Computed values

Calculations on thermal atomic layer deposition of Mo5Si3 on the Si-terminated Mo5Si3(110) surface from MoH2Cp2 followed by SiH3CH3 (doses: 10 Pa for 2 s then 100 Pa for 10 s, with 5 s purges) with a mean-field microkinetic model on RPBE//rev-vdW-DF2 (worse than guessing on published processes) (remark: this model missed its lab check; the model has no sink for the precursor's carbon, so any that stays limits growth; no growth of Mo5Si3, with solid SiC favoured; that may be false, as this functional puts deposition too far uphill) yield a net Mo growth per cycle (300 °C) of 0.00 atoms/nm², a net Si growth per cycle (300 °C) of 0.00 atoms/nm², a net Mo growth per cycle (400 °C) of 0.00 atoms/nm² and a net Si growth per cycle (400 °C) of 0.00 atoms/nm². Calculations on thermal ALD of MoSi2 on Mo/Si-terminated tetragonal MoSi2(110) from MoH2Cp2, then SiH2I2 (doses: 10 Pa for 2 s then 100 Pa for 10 s, with 5 s purges) with a mean-field microkinetic model on r²SCAN+rVV10//rev-vdW-DF2 (worse than guessing on published processes) (remark: this model missed its lab check; the precursor already loosens a ligand as it lands; the model has no sink for the precursor's carbon, so any that stays limits growth; no growth of MoSi2, with solid C favoured; that may be false, as this functional puts deposition too far uphill) yield a net Mo growth per cycle (200 °C) of 0.00 atoms/nm², a net Si growth per cycle (200 °C) of 0.00 atoms/nm², a net Mo growth per cycle (300 °C) of 0.00 atoms/nm², a net Si growth per cycle (300 °C) of 0.00 atoms/nm², a net Mo growth per cycle (400 °C) of 0.0055 atoms/nm² and a net Si growth per cycle (400 °C) of 0.011 atoms/nm². With a mean-field microkinetic model on RPBE//rev-vdW-DF2 (worse than guessing on published processes), we obtain for the thermal ALD cycle Mo(CO)6 / purge / O2 / purge for Mo on Mo(321) (doses: 10 Pa for 2 s then 100 Pa for 10 s, with 5 s purges) (remark: this model missed its lab check; the growth of metal is probably false, as such processes give oxides; every site acts as a step edge in the model; the model has no sink for the precursor's carbon, so any that stays limits growth; saturation is unsure, as dense layers rebuild the surface; unlimited, CVD-like growth from an endless supply of gas, with solid Mo2C favoured; the outcome rests on a by-product's vapour pressure, which is very unsure) a net Mo growth per cycle (300 °C) of 22000 atoms/nm².